r2SCAN meta-GGA gives Zn5S3SeTe (Imm2) a lattice parameter a of 3.967 Å, a lattice parameter b of 3.968 Å and a cell length c of 27.73 Å. PBE+rVV10L predicts that the (10-11) face of GeSb2Te4 (R-3m) (7.3 Å thin film) has an E_vac − E_F of 4.54 eV. DFT-LDA gives WO3 (R-3c) (remark: doubtful: it includes the strain energy of another functional's geometry) a ΔE_f of -2.46 eV atom⁻¹. As measured, WO3 (monoclinic, P21/c) has a formation enthalpy of -842.7 kJ/mol (298 K). PBE+D4 gives an atomically thin sheet of BiSbS2I2 (Pmn2_1) (1L) a calculated minimum direct band gap of 1.625 eV. PBEsol+D3(BJ) predicts that the (100) face of BiSbSe3 (Pnma) (11.6 Å thin film) (remark: doubtful: the k-points may have missed a band edge, or a crossing of bands) has an EA of 4.30 eV. DFT (PBE) predicts that Cd2InGa3O8 (R-3m) (remark: doubtful) has a directional harmonic mean hole mass ⟨1/m_h*⟩⁻¹ of 2.619 m0. PW91 gives the (010) surface of NbMo (Cmmm) (11.4 Å film) an E_vac − E_F of 4.52 eV. PBE+D3 predicts that a selenium-for-phosphorus substitution (Se(P)) (site 1 of 4) in Cu4SnP10 (R3m) (1 of 20 replaced) (remark: doubtful: it includes the strain energy of another functional's geometry) has an energy of substitution of 0.81 eV.